Computed values

(101)-oriented α-cristobalite SiO$_2$ with 4.9 × 10¹⁴ surface F atoms/cm², C atom (bonded to H and 2 C; one of 3 alike) of intact adsorbed pyridine, areal coverage of 0.61 per square nanometer by HSE06 ΔSCF on r2SCAN+rVV10 geometries (remark: its lab check passed, but had no case like this) -> C 1s core-level binding energy (CLBE, from the surface's pre-adsorption vacuum level, aligned to one measured peak) 291.74 eV
clean Mo(110) surface, C atom (bonded to H and 2 C, and to Mo of the surface; C-C 1.44 to 1.46 Å, C-surface Mo 2.46 Å) of intact adsorbed PhSH, areal coverage of 0.89 per square nanometer by RPBE ΔSCF on r2SCAN+rVV10 geometries (remark: its lab check passed, but had no case like this; at best metastable, as a reacted form is lower) -> C 1s core-level binding energy (CLBE, Fermi-level reference, aligned to one measured peak) 284.85 eV
clean Ru(0001) surface, C atom (in C11H13Hf; bonded to H, 2 C and Hf; one of 8 alike) of reacted HfCp2Me2 (split into C11H13Hf (on Ru) and CH3 (on Ru)), areal coverage of 0.99 per square nanometer by PBEsol ΔSCF on r2SCAN+rVV10 geometries (remark: its lab check passed, but had no case like this; other products may be lower; a charge-transfer final state, so the main line may lie higher) -> C 1s core-level binding energy (CLBE, Fermi-level reference, aligned to one measured peak) 284.94 eV
bare Si(100), with buckled dimers (p(2×2)), C atom (bonded to 3 H and N; one of 6 alike) of intact adsorbed SiH(NMe2)3, coverage 0.85 per nm² by r2SCAN ΔSCF on r2SCAN+rVV10 geometries (remark: its lab check passed, but had no case like this; at best metastable, as a reacted form is lower) -> C 1s core-level binding energy (CLBE, from the surface's pre-adsorption vacuum level, aligned to one measured peak) 292.66 eV
HfO$_2$($\bar{1}$11) (monoclinic, hydroxylated, 2.3 terminal OH nm⁻² + 2.3 bridging OH nm⁻²), C atom (bonded to 3 H and C) of intact adsorbed HexSH, areal coverage of 0.76 per square nanometer by PBEsol ΔSCF on r2SCAN+rVV10 geometries (remark: its lab check passed, but had no case like this) -> C 1s core-level binding energy (CLBE, from the surface's pre-adsorption vacuum level, aligned to one measured peak) 289.63 eV
hydroxyl-covered (0001) face of alpha-Al$_2$O$_3$ bearing 15.3 bridged OH groups per square nanometre, C atom (bonded to 2 H, C and Ga; one of 3 alike) of intact adsorbed GaEt3, areal coverage of 0.73 per square nanometer by HSE06 ΔSCF on r2SCAN+rVV10 geometries (remark: its lab check passed, but had no case like this) -> C 1s core-level binding energy (CLBE, from the surface's pre-adsorption vacuum level, aligned to one measured peak) 287.92 eV